formula	symmetry	functional	remark	electron band mass [m0]
CsRb2YI6	R3	r²SCAN+D3(BJ)	doubtful	3.29
Bi8Te3S9	Pm	rVV10	-	0.27
InGa3Al2P6	Cm	r2SCAN	doubtful	0.38
Hf2GeSiO8	C2/m	r2SCAN	-	0.43